First-principles data

crystal; system; theory; remark; result
acid–base equilibrium [Cr(C3H3O4)(H2O)4]²⁺ ⇌ H⁺ + [Cr(C3H2O4)(H2O)4]⁺ in aqueous medium; ligand, in any protonation state: malonate; PBE0-D3(BJ)/SMD//B3LYP-D4 with 12 explicit outer waters; "the same calculation in ωB97M-V/SMD missed its lab check; the method's mean absolute error on like measurements is 2.2 log units"; pKa value at 25 °C -2.3
bulk GaSb (F-43m) in which Ge substitutes for 6.25% of the Ga (N_Ge = 1.1×10²¹ cm⁻³); periodically repeated neutral impurity, at the pure host's r2SCAN+rVV10 lattice constants, SOC not included; DFT (r2SCAN); the same calculation in HSE06 missed its lab check; calculated energy gap change due to doping, between the band edges of host character -0.207 eV